DFT results

| compound | system | functional | remark | intrinsic activation energy of the surface step, from the adsorbed reactant [eV] |
|---|---|---|---|---|
| the reaction SiOC(CH3)(CHC(CH3)(O))* → acac* + Si* on Ru/Si-terminated CsCl-type RuSi(110) | acac: acetylacetonate | rev-vdW-DF2 | this method missed its lab check | 0.77 |
| the reaction CC(C)NH2* → CCNH2* + C* on Co(0001) | - | rev-vdW-DF2 | this method missed its lab check | 1.12 |